ordered Sn₀.₂₅Ge₀.₇₅ (space group R3m, rhombohedral) / revPBE / density of states within about 0.2 eV of the Fermi energy: 0.056 states/eV per atom
Cd₂NF (space group R3̄m, rhombohedral), +1% axial strain in the [0001] direction / r2SCAN meta-GGA / density of states within about 0.2 eV of the Fermi energy: 0.127 states/eV per atom
TaNbSe₃Te (space group P3m1, trigonal) / rVV10 / density of states within about 0.2 eV of the Fermi energy: 0.956 states/eV per atom
Mg₂AuCu₃ (space group R3̄m, rhombohedral), +1.5% (0001) biaxial strain / PBE+D3 / density of states within about 0.2 eV of the Fermi energy: 0.432 states/eV per atom
FeMn3 (space group Pmmm) / WC (remark: doubtful) / density of states within about 0.2 eV of the Fermi energy: 1.551 states/eV per atom / ⟨vF⟩: 2.695 10⁵ m/s
CoNi₂Cu (space group P2/m, monoclinic) / DFT (PBE) / density of states within about 0.2 eV of the Fermi energy: 1.268 states/eV per atom / ⟨vF⟩: 2.447 10⁵ m/s / spin polarization near the Fermi level: -71.78 % / largest single-site spin moment (m_max): 1.663 μ_B
HgGeNP (space group P6̄m2, hexagonal), in the unit cell of HgSiNP / r²SCAN+rVV10 / density of states within about 0.2 eV of the Fermi energy: 0.898 states/eV per atom
Ni2In-type FeNiGe / DFT (PBE) / density of states within about 0.2 eV of the Fermi energy: 1.014 states/eV per atom / spin polarization near the Fermi level: -56.64 % / largest single-site spin moment (m_max): 2.300 μ_B